Computed values

Compound & Symmetry & Theory & Result \\
\hline
Sr2PdSnO6 & P21/c & r2SCAN meta-GGA & per-atom electron population of the occupied O(2p) states 5.1; normalized first moment of the occupied O 2p projected density of states about the VBM -2.28 eV \\
C$_{12}$H$_{24}$AgI$_3$S$_6$ & C2/m & r2SCAN+rVV10 & per-atom electron population of the occupied Ag(4d) states 9.9; normalized first moment of the occupied Ag 4d projected density of states about the VBM -2.81 eV; per-atom electron population of the occupied C(2p) states 3.2; per-atom electron population of the occupied H(1s) states 0.6; normalized first moment of the occupied H 1s projected density of states about the VBM -6.38 eV; per-atom electron population of the occupied S(3p) states 4.1 \\
Tl$_2$PbCrCl$_6$ & P$\bar{1}$ & r2SCAN+U+rVV10 & per-atom electron population of the occupied Tl(6s) states 2.0; normalized first moment of the occupied Tl 6s projected density of states about the VBM -4.78 eV; per-atom electron population of the occupied Tl(6p) states 0.7; per-atom electron population of the occupied Pb(6s) states 2.0; normalized first moment of the occupied Pb 6s projected density of states about the VBM -7.50 eV; per-atom electron population of the occupied Pb(6p) states 1.3 \\
Cs$_2$La$_2$CeO$_6$ & C2/m & r2SCAN meta-GGA & per-atom electron population of the occupied Ce(5d) states 1.4; normalized first moment of the occupied Ce 5d projected density of states about the VBM -1.66 eV; per-atom electron population of the occupied Ce(4f) states 0.9; normalized first moment of the occupied Ce 4f projected density of states about the VBM -0.50 eV; per-atom electron population of the occupied O(2p) states 4.8; normalized first moment of the occupied O 2p projected density of states about the VBM -0.94 eV \\
Ca3Ce2ThP6 & C2/m & r2SCAN+rVV10 & per-atom electron population of the occupied P(3p) states 4.1; normalized first moment of the occupied P 3p projected density of states about the VBM -1.26 eV \\
Rb$_2$Pd$_4$U$_6$Se$_{17}$ & P4/mnc & r2SCAN+rVV10 & per-atom electron population of the occupied Rb(4p) states 6.0; normalized first moment of the occupied Rb 4p projected density of states about the VBM -11.07 eV; per-atom electron population of the occupied Pd(4d) states 9.0; normalized first moment of the occupied Pd 4d projected density of states about the VBM -3.10 eV; per-atom electron population of the occupied U(6d) states 2.4; per-atom electron population of the occupied U(5f) states 2.9 \\
TiTcCoSn & F$\bar{4}$3m & r2SCAN meta-GGA & per-atom electron population of the occupied Ti(3d) states 2.8; normalized first moment of the occupied Ti 3d projected density of states about the VBM -2.45 eV; per-atom electron population of the occupied Tc(4d) states 6.5; normalized first moment of the occupied Tc 4d projected density of states about the VBM -2.36 eV; per-atom electron population of the occupied Co(3d) states 8.0; normalized first moment of the occupied Co 3d projected density of states about the VBM -2.18 eV \\
Hf$_2$TiNi$_3$PdAs$_4$ & Pm & r2SCAN meta-GGA & per-atom electron population of the occupied Hf(5d) states 3.1; occupied Hf 5d band center relative to the Fermi level -3.38 eV; per-atom electron population of the occupied Ti(3d) states 3.0; occupied Ti 3d band center relative to the Fermi level -2.37 eV; per-atom electron population of the occupied Ni(3d) states 8.9; occupied Ni 3d band center relative to the Fermi level -2.31 eV \\
Ba$_3$Pt$_7$In$_2$ & R$\bar{3}$m & r2SCAN meta-GGA & per-atom electron population of the occupied In(5p) states 2.3; occupied In 5p band center relative to the Fermi level -3.95 eV \\
CaHgSiO4·H2O & Cc & r2SCAN meta-GGA & per-atom electron population of the occupied O(2p) states 5.2; normalized first moment of the occupied O 2p projected density of states about the VBM -2.58 eV \\
Sr$_3$Al$_2$ZrO$_8$ & P$\bar{3}$m1 & r2SCAN meta-GGA & per-atom electron population of the occupied Al(3p) states 0.7; normalized first moment of the occupied Al 3p projected density of states about the VBM -3.03 eV; per-atom electron population of the occupied Zr(4d) states 1.9; normalized first moment of the occupied Zr 4d projected density of states about the VBM -3.82 eV; per-atom electron population of the occupied O(2p) states 5.2; normalized first moment of the occupied O 2p projected density of states about the VBM -2.28 eV \\
NiAl$_5$ & P4/mmm & r2SCAN meta-GGA & per-atom electron population of the occupied Ni(3d) states 8.9; occupied Ni 3d band center relative to the Fermi level -2.62 eV; per-atom electron population of the occupied Al(3p) states 2.1; occupied Al 3p band center relative to the Fermi level -4.53 eV \\
SrCa14Y & Amm2 & r2SCAN meta-GGA & per-atom electron population of the occupied Y(4d) states 2.3; occupied Y 4d band center relative to the Fermi level -0.62 eV \\
C$_{11}$H$_{18}$Cl$_2$N$_4$OPdS & P$\bar{1}$ & r2SCAN+rVV10 & per-atom electron population of the occupied N(2p) states 3.0; normalized first moment of the occupied N 2p projected density of states about the VBM -6.06 eV; per-atom electron population of the occupied H(1s) states 0.6; normalized first moment of the occupied H 1s projected density of states about the VBM -5.83 eV; per-atom electron population of the occupied Pd(4d) states 8.8; normalized first moment of the occupied Pd 4d projected density of states about the VBM -1.89 eV \\
La$_3$Mg$_7$Pt$_4$ & C2/m & r2SCAN meta-GGA & per-atom electron population of the occupied La(5d) states 2.5; occupied La 5d band center relative to the Fermi level -2.39 eV; per-atom electron population of the occupied La(4f) states 0.2; occupied La 4f band center relative to the Fermi level -1.99 eV; per-atom electron population of the occupied Pt(5d) states 9.3; occupied Pt 5d band center relative to the Fermi level -3.43 eV \\
Fe4OF7 & Cm & r2SCAN+U & per-atom electron population of the occupied Fe(3d) states 6.0; normalized first moment of the occupied Fe 3d projected density of states about the VBM -4.23 eV; per-atom electron population of the occupied O(2p) states 5.2; normalized first moment of the occupied O 2p projected density of states about the VBM -3.63 eV; per-atom electron population of the occupied F(2p) states 5.7; normalized first moment of the occupied F 2p projected density of states about the VBM -5.70 eV \\